DFT results

- amorphous InGaZnO4, O atom (bonded to 2 In, 1 Ga and 1 Zn; 2.90 Å from the defect) at an O vacancy (charge 0; the missing O was bonded to 2 In and 1 Ga; nearest metals Ga at 1.7 Å, In at 1.9 Å, In at 2.7 Å, In at 3.5 Å and In at 3.6 Å): r²SCAN (remark: such values missed their lab check; a learned potential made the glass) C_Q(¹⁷O) 2.97 MHz, EFG tensor asymmetry 0.23